DFT results

Calculations on the band of the antisymmetric deformation of CH3 bonded to Si (6 modes per cell) at the reacting site before the step O-SiMe3* + BCl3 → O-BCl2* + SiMe3Cl (earlier: SiMe3(NMe2) binds at O-H and loses NMe2 as HNMe2) on hydroxylated α-cristobalite SiO<sub>2</sub>(101) (single silanols, 4.9 OH/nm²) (1.6 nm² surface cell) with r2SCAN+rVV10 (remark: such values missed their lab check in r2SCAN+rVV10) yield a harmonic wavenumber (intensity-weighted mean) of 1456 cm-1 and a harmonic wavenumber with D in place of H of 1049 cm-1.